Calculated properties

r2SCAN+rVV10 predicts that Sb in Im-3m has a width of the photon-energy range with indefinite permittivity of 0.00 eV, a C* (CIE L*C*h) of 1, a L* value of 93.6, a CIELAB a* of 1, a CIE 1976 colour parameter b* of -1 and a lowest of the three principal plasma energies of 11.67 eV.

r²SCAN predicts that Ag5Pd3 in R-3m has a width of the photon-energy range with indefinite permittivity of 0.00 eV, a C* (CIE L*C*h) of 2, a L* value of 81, a CIELAB a* of 1, a CIE 1976 colour parameter b* of 2 and a lowest of the three principal plasma energies of 6.43 eV.

r2SCAN+rVV10 predicts that Sb3Sc4Te in Cmmm has a width of the photon-energy range with indefinite permittivity of 0.00 eV, a C* (CIE L*C*h) of 2, a L* value of 70, a CIELAB a* of -2, a CIE 1976 colour parameter b* of 1 and a lowest of the three principal plasma energies of 3.46 eV.

r²SCAN predicts that Li4Pd3 in R-3m has a width of the photon-energy range with indefinite permittivity of 0.00 eV, a C* (CIE L*C*h) of 5, a L* value of 79, a CIELAB a* of 3, a CIE 1976 colour parameter b* of 4 and a lowest of the three principal plasma energies of 3.72 eV.

r²SCAN predicts that BaLaCu10 in Pmmm has a width of the photon-energy range with indefinite permittivity of 0.00 eV, a C* (CIE L*C*h) of 7, a L* value of 77.7, a CIELAB a* of 5, a CIE 1976 colour parameter b* of 4 and a lowest of the three principal plasma energies of 3.37 eV.

r²SCAN gives Sr4Ir6O19 in I23 a width of the photon-energy range with indefinite permittivity of 0.00 eV, a C* (CIE L*C*h) of 48, a L* value of 45, a CIELAB a* of 48, a CIE 1976 colour parameter b* of 1 and an α_sol (flat surface) of 60 %.

r2SCAN+rVV10 gives Sc3GeS2 in Immm a width of the photon-energy range with indefinite permittivity of 0.00 eV, a C* (CIE L*C*h) of 3, a L* value of 69, a CIELAB a* of -2, a CIE 1976 colour parameter b* of 2 and a lowest of the three principal plasma energies of 4.00 eV.

r²SCAN gives NiPr3Sn7 in Amm2 a width of the photon-energy range with indefinite permittivity of 0.00 eV, a C* (CIE L*C*h) of 1, a L* value of 81.1, a CIELAB a* of 1, a CIE 1976 colour parameter b* of 0.0 and a lowest of the three principal plasma energies of 2.53 eV.

r²SCAN gives AlFe8 in I4/mmm a width of the photon-energy range with indefinite permittivity of 0.00 eV, a C* (CIE L*C*h) of 5, a L* value of 79, a CIELAB a* of -2, a CIE 1976 colour parameter b* of 4 and a lowest of the three principal plasma energies of 5.22 eV.

r²SCAN gives Nd2ZnSi3 in Imm2 a width of the photon-energy range with indefinite permittivity of 0.00 eV, a C* (CIE L*C*h) of 3, a L* value of 77, a CIELAB a* of -2, a CIE 1976 colour parameter b* of 3 and a lowest of the three principal plasma energies of 2.56 eV.

r2SCAN+rVV10 predicts that LiPd2Sb in Fm-3m has a width of the photon-energy range with indefinite permittivity of 0.00 eV, a C* (CIE L*C*h) of 34, a L* value of 68, a CIELAB a* of 22, a CIE 1976 colour parameter b* of 27 and a lowest of the three principal plasma energies of 7.03 eV.

r²SCAN gives C2SnTi3 MAX phase in P63/mmc a width of the photon-energy range with indefinite permittivity of 0.00 eV, a C* (CIE L*C*h) of 2, a L* value of 74.7, a CIELAB a* of -1, a CIE 1976 colour parameter b* of 1 and a lowest of the three principal plasma energies of 3.46 eV.

r2SCAN+rVV10 gives In3Se in R-3m a width of the photon-energy range with indefinite permittivity of 0.00 eV, a C* (CIE L*C*h) of 2, a L* value of 85, a CIELAB a* of -1, a CIE 1976 colour parameter b* of -1 and a lowest of the three principal plasma energies of 5.77 eV.

r²SCAN predicts that CrGa2 in P4/mmm has a width of the photon-energy range with indefinite permittivity of 0.03 eV, a C* (CIE L*C*h) of 6, a L* value of 75, a CIELAB a* of 0.00, a CIE 1976 colour parameter b* of -6 and a lowest of the three principal plasma energies of 2.71 eV.

r2SCAN+rVV10 gives BiFeO in P2/c a width of the photon-energy range with indefinite permittivity of 0.00 eV, a C* (CIE L*C*h) of 3, a L* value of 89, a CIELAB a* of 0.00, a CIE 1976 colour parameter b* of 3 and a lowest of the three principal plasma energies of 1.77 eV.

r²SCAN predicts that rock-salt LaSe in Fm-3m has a width of the photon-energy range with indefinite permittivity of 0.00 eV, a C* (CIE L*C*h) of 21, a L* value of 60.6, a CIELAB a* of -11, a CIE 1976 colour parameter b* of 18 and a lowest of the three principal plasma energies of 5.46 eV.

r²SCAN gives L21 Co2HfSn a width of the photon-energy range with indefinite permittivity of 0.00 eV, a C* (CIE L*C*h) of 4, a L* value of 76.2, a CIELAB a* of 2, a CIE 1976 colour parameter b* of 4 and a lowest of the three principal plasma energies of 3.26 eV.

r²SCAN gives Al3CZr5 in P63/mcm a width of the photon-energy range with indefinite permittivity of 0.00 eV, a C* (CIE L*C*h) of 0.0, a L* value of 77, a CIELAB a* of 0.00, a CIE 1976 colour parameter b* of 0.0 and a lowest of the three principal plasma energies of 2.04 eV.

r²SCAN predicts that Mg5Ag2 in Ibam has a width of the photon-energy range with indefinite permittivity of 0.00 eV, a C* (CIE L*C*h) of 1, a L* value of 93, a CIELAB a* of -1, a CIE 1976 colour parameter b* of 1 and a lowest of the three principal plasma energies of 6.45 eV.

r²SCAN gives Al2AuSc in Cmcm a width of the photon-energy range with indefinite permittivity of 0.00 eV, a C* (CIE L*C*h) of 5, a L* value of 80, a CIELAB a* of -2, a CIE 1976 colour parameter b* of 4 and a lowest of the three principal plasma energies of 3.39 eV.

r²SCAN predicts that L10 CrPt has a width of the photon-energy range with indefinite permittivity of 0.00 eV, a C* (CIE L*C*h) of 10, a L* value of 80, a CIELAB a* of -4, a CIE 1976 colour parameter b* of -9 and a lowest of the three principal plasma energies of 4.80 eV.

r²SCAN gives Ni2Sc3Zn9 in Immm a width of the photon-energy range with indefinite permittivity of 0.00 eV, a C* (CIE L*C*h) of 5, a L* value of 79, a CIELAB a* of 4, a CIE 1976 colour parameter b* of 3 and a lowest of the three principal plasma energies of 3.90 eV.

r2SCAN+rVV10 gives GeTa2 in Pnma a width of the photon-energy range with indefinite permittivity of 0.00 eV, a C* (CIE L*C*h) of 4, a L* value of 78, a CIELAB a* of -1, a CIE 1976 colour parameter b* of 4 and a lowest of the three principal plasma energies of 2.72 eV.

r²SCAN predicts that La2Pd4GaGe3 in P-4m2 has a width of the photon-energy range with indefinite permittivity of 0.00 eV, a C* (CIE L*C*h) of 11, a L* value of 76, a CIELAB a* of 1, a CIE 1976 colour parameter b* of 11 and a lowest of the three principal plasma energies of 3.07 eV.